DFT results

Calculations on CaCO3 [P21] with r2SCAN yield a net magnetic moment μ of 0.00 Bohr magnetons per atom.